Simulation summary

At the MACE-MPA-0 (machine-learned potential) level, triclinic GaAlCs2C4O12 (space group P-1) shows a volume per atom of 14.0 Å3/atom.
According to PBEsol, K2PbMo2O8 (space group R-3m) has a volume per atom of 16.5 Å3/atom.
According to PBEsol, orthorhombic PuSb2 (space group Cmce) has a volume per atom of 26.0 Å3/atom.
At the HSE06 level, Fe2CoNiGe8 (space group Immm) (remark: doubtful) shows a volume per atom of 16.8 Å3/atom.